DFT results

HfO₂ (amorphous, 6.7 surface OH per nm²), surface Hf atom (bonded to 7 O; 2.5 Å below the adsorbate-free surface's top heavy atom) beside intact adsorbed AlMe3, coverage 0.84 per nm² / PBEsol ΔSCF on r2SCAN+rVV10 geometries (remark: its lab check passed, but had no case like this; one small patch, and a learned potential made the glass; a bond of the surface opens; less sure for a transition metal in a compound) / XPS chemical shift of Hf 4f7/2 from the substrate component: 0.56 eV